At the rev-vdW-DF2 level, an α-In₂Se₃ bilayer with inward-facing fourfold-coordinated sides along the AcBbA BcCaB → AcBbA CaAbC sliding path (1 GPa pressure applied perpendicular to the layers, first letter is the lowest site, anion sites in capitals) (remark: not checked against measurements; a layer's own planes slip at some shifts, so it may keep its form only by symmetry; sensitive to the choice of valence shells; a change to the β form may be easier than sliding) shows a barrier to relative in-plane translation of the layers of 32.43 meV per unit cell and an activation energy per unit area for layer sliding of 2.276 meV Å⁻².